DFT results

## α-SiO2 (cristobalite) (101) functionalized with 4.9 NH2 groups per nm², etch step (*O)3Si(NH2) + HF(g) + H2O(g) → (*O)2SiF(NH2) + *OH + H2O(g) (HF breaking the Si-O back bond, with H2O as the proton's relay), 1.63 nm² cell
rev-vdW-DF2//r2SCAN+rVV10 results
remark: r2SCAN+rVV10 missed its lab check on barriers; a better way to the gas may need less; a lower path may exist; the surface is metastable, as it has a lower form
overall energy barrier (largest increase from any state to a subsequent one, including desorption): 1.86 eV